{"formula": "monoclinic BeAl2SiN4", "sg": "Pc", "xc": "DFT-HSE06", "calculated Eg (direct) [eV]": 6.55, "theoretical density [g/cm^3]": 3.28, "energy relative to the most stable decomposition products [meV atom⁻¹]": 19}
{"formula": "rhombohedral ZnInAsS", "sg": "R3m", "xc": "DFT-HSE06", "calculated Eg (direct) [eV]": 0.92, "calculated Eg^SOC [eV]": 0.79}
{"formula": "LN-type ZnTiO3", "xc": "r2SCANh", "calculated Eg (direct) [eV]": 4.30, "theoretical density [g/cm^3]": 5.26, "energy relative to the most stable decomposition products [meV atom⁻¹]": 35, "measured": "ZnTiO3 (R-3): band gap 3.06 eV, density 5.16 g/cm³"}
{"formula": "rhombohedral CdAl4Sb4S", "sg": "R3m", "xc": "DFT-HSE06", "calculated Eg (direct) [eV]": 1.34, "calculated Eg^SOC [eV]": 1.13}